Task: estimate the GGA-PBEsol result for ZrTa3Zn2 [Fmm2, No. 42].
Answer: V/N 16.9 Å³ per atom

Q: What does r²SCAN give for CoCu3 [Pm-3m, No. 221] (↑↑↓↓ spin order) (remark: doubtful)?
A: The energy referenced to the solution from a parallel initial spin alignment is -8.519 meV per Co atom.

Task: estimate the GGA-PBEsol result for BaSrCrNbO6 [F-43m, No. 216] (ferromagnetic order).
Answer: total magnetic moment per atom 0.30 μB/atom

Q: What does GGA-PBEsol give for CoAgRu6 [P2/m, No. 10]?
A: The formation energy is 0.27 eV atom⁻¹.

Q: What does GGA-PBEsol give for NiPd3InSn [P3m1, No. 156]?
A: The density of electronic states g(E) within roughly 0.2 eV on either side of the Fermi level is 0.472 states/eV per atom.

Task: estimate the LDA result for WMn2B4 [Immm].
Answer: density of electronic states g(E) within roughly 0.2 eV on either side of the Fermi level 0.404 states/eV per atom, DOS spin polarization near EF -27.58 % and largest local magnetic moment (spin contribution) 1.630 μ_B

Q: What does PET-OMAD-S (machine-learned potential) give for LaRhP [P63/mmc, No. 194]?
A: The formation energy is -1.26 eV atom⁻¹.

Q: What does TM give for CoAu6Al [P4/mmm, No. 123] (remark: not the ground state)?
A: The largest local magnetic moment (spin contribution) is 1.908 μ_B.

Task: estimate the HSEsol result for LuCuO2 [P63/mmc, No. 194].
Answer: theoretical Eg 3.91 eV

Task: estimate the r²SCAN result for BaSrCa2P2O [I4mm, No. 107].
Answer: V/N 24.8 Å³ per atom

Q: What does GGA-PBEsol give for Ba2TiNbO6 [P4/mmm, No. 123]?
A: The V/N is 13.1 Å³ per atom.

Task: estimate the GGA-PBEsol result for Rb3BiAs6Se12 [P-3] (on the lattice of K3BiAs6Se12) (remark: doubtful).
Answer: hole eff. mass (directional harmonic avg.) 1.083 mₑ